First-principles data

formula & space group & system & theory & result \\
\hline
Cs2HBr & R-3m & - & r2SCAN+rVV10 & net magnetic moment μ 0.00 μB/atom \\
SrFe2O4 & F-43m & transition: Curie & r2SCAN linear response & Curie-Weiss temperature from linear response -1903 K; magnon bandwidth from linear-response theory 236 meV \\
monoclinic NaAgMoO₄ & C2/m, #12 & - & r2SCAN & bulk modulus 51 GPa \\
trigonal KTi₃Cl₆ & P-31m, #162 & - & r2SCANh & ΔEf -1.83 eV per atom \\
FeVO(PO4) & P-1 & - & r2SCAN+U & largest atomic magnetic moment 3.28 μ_B; saturation magnetic polarisation Js 0.00 T; min(E_non-FM) − EFM -14 meV per magnetic atom \\
orthorhombic LiEuCl₃ & Pnma, #62 & - & PBE0 & Eg (PBE0) 4.98 eV \\
V4O3F2 & P-3m1 & - & r2SCAN+U+rVV10 & net magnetic moment μ 0.00 μB/atom \\
tetragonal Pb₂VTcO₆ & P4/mbm, #127 & - & r2SCAN+U & largest atomic magnetic moment 1.39 μ_B; saturation magnetic polarisation Js 0.00 T; min(E_non-FM) − EFM -188 meV per magnetic atom \\
orthorhombic Tl₂AgCuTe₂ & Pmn2₁, #31 & - & r2SCAN with spin-orbit coupling & r2SCAN VBM valley splitting 0.000 meV \\
monoclinic Na₃PbF₆ & P2₁/c, #14 & - & r2SCAN & ΔEf -2.64 eV per atom \\
cubic ArK₂Te & Fm-3m, #225 & - & r2SCAN+rVV10 & ΔEf -0.92 eV per atom \\
tetragonal SBr₂ & I-42d, #122 & - & r2SCAN+D4 & ΔEf 0.07 eV per atom \\
orthorhombic CoO₂ & Pnnm, #58 & - & r2SCAN+U & modulus of elasticity in shear 152 GPa; E 378 GPa \\
rhombohedral TcBr₃ & R-3, #148 & - & r2SCAN+rVV10 & net magnetic moment μ 0.50 μB/atom \\
tetragonal FeTaO₄ & I4₁md, #109 & element: Fe & PBEsol+U+V (U and V by linear response) & highest PBEsol+U+V on-site magnetic moment 3.94 μ_B \\
monoclinic GaI₂Br & P2₁/c, #14 & - & r2SCAN+D4 & net magnetic moment μ 0.00 μB/atom \\
La2Cu4O7 & C2/m & - & r2SCAN+rVV10 & largest atomic magnetic moment 0.51 μ_B; saturation magnetic polarisation Js 0.00 T; min(E_non-FM) − EFM -56.7 meV per magnetic atom \\
orthorhombic NaCo₂SbO₆ & Fdd2, #43 & no spin & r2SCAN+U & ρ 5.58 g/cm^3 \\
rhombohedral GdOF & - & - & HSE06 & largest atomic magnetic moment 6.88 μ_B; saturation magnetic polarisation Js 0.00 T; min(E_non-FM) − EFM -2 meV per magnetic atom \\
monoclinic Li₇CuO₅(O₂)₃ & Cm, #8 & - & PBE & computed E_gap 0.00 eV \\
hexagonal CsPdF₃ & P6₃/mmc, #194 & - & r2SCAN & volume 17.4 Å³/atom \\
hexagonal antiperovskite Ba3SbN & P63/mmc & - & r2SCAN+rVV10 & net magnetic moment μ 0.00 μB/atom \\
rhombohedral PaNpO₂F₆ & R-3, #148 & - & r2SCAN & ΔEf -3.80 eV per atom \\
rhombohedral TlLaO₂ & R-3m, #166 & - & DD-RSH-CAM with spin-orbit coupling & computed DD-RSH-CAM Eg(min. direct) − Eg(fundamental) 0.09 eV \\